DFT results

La$_5$Ag$_3$ in P4/mmm, tetragonal, (110) facet, film thickness 13.3 Å / DFT (PBEsol) / surface energy 0.85 J/m²
ZrWMo$_2$S$_8$ in P3m1, trigonal, neutral Mo-site vacancy (V$_\text{Mo}$) (site 1 of 2), 36-atom supercell / DFT (LDA) (remark: doubtful: the cells may differ in a second way, such as a distortion that only some of them made, so their differences needn't come from the stated change) / density of states within about 0.4 eV of the Fermi level 0.191 states/eV per atom
Ag$_4$SiCO$_6$ in Pm, monoclinic / DFT (PBEsol) / bulk modulus 79 GPa
Nb$_3$Se$_{12}$I in P4/mnc, tetragonal / DFT (LDA) (remark: doubtful: it includes the strain energy of another functional's geometry) / formation energy -0.60 eV per atom
TiV$_4$W in F-43m, cubic, substitutional Hf on the vanadium site (Hf$_\text{V}$), 1 out of 16 / mBEEF / density of states within about 0.4 eV of the Fermi level 1.226 states/eV per atom
Ti$_3$SiC in Cmcm, orthorhombic, substitutional Mn on the Ti site (Mn$_\text{Ti}$) (14-fold site), 1 out of 18 / hybrid DFT (HSE06) / density of states within about 0.4 eV of the Fermi level 0.434 states/eV per atom / spin polarisation near the Fermi level -0.89 % / net spin moment of the cell 3.934 μB / largest spin moment on one atom 3.590 μB
LaY$_2$Ir$_7$Cu$_2$ in C2/m, monoclinic, substitutional Lu on the Y site (Lu$_\text{Y}$), 1 out of 6 / DFT (r2SCAN) / substitution energy -0.01 eV
Ti2CoPd in P4/mmm / DFT (PBEsol) / density of states within about 0.4 eV of the Fermi level 1.162 states/eV per atom / spin polarisation near the Fermi level 2.50 % / largest spin moment on one atom 0.147 μB
Co$_7$Al$_{11}$Ge in P1, triclinic, pair in the close arrangement / hybrid DFT (HSE06) (remark: doubtful: it includes the strain energy of another functional's geometry) / interaction energy of the pair (negative for attraction) 0.545 eV
MgYAl4 in P-3m1, (10-10) surface, 14.3 Å film / r²SCAN+rVV10+SOC (remark: doubtful: it includes the strain energy of another functional's geometry) / surface energy 1.21 J/m²
Ti$_3$MoIr$_2$ in Cmmm, orthorhombic, (010) facet, film thickness 13.1 Å / DFT (r2SCAN) / surface energy 2.40 J/m²
Na$_2$Li$_2$ZrSO$_3$ in Cm, monoclinic / hybrid DFT (HSE06) / formation energy -2.16 eV per atom